1. a-InGaZnO4 at a low density of 5.24 g/cm³, Zn atom (bonded to 4 O; to 5 O without the defect; 2.91 Å from the defect) at an O vacancy holding two H (charge +2; as one H on metal and a hydroxyl; the missing O was bonded to 2 In and 2 Zn; nearest metals In at 2.0 Å, In at 2.2 Å, Zn at 2.2 Å, Zn at 2.3 Å and Ga at 3.4 Å): r²SCAN (remark: not checked against measurements; a learned potential made the glass; without the cell's charged background, about 0.2 eV higher per unit of positive charge; with the core hole its sign may differ) initial-state Zn 1s core-level shift (CLS) from the mean Zn binding energy in the defect-free film 0.53 eV, defect-induced initial-state shift in the Zn 1s binding energy of the same atom 0.56 eV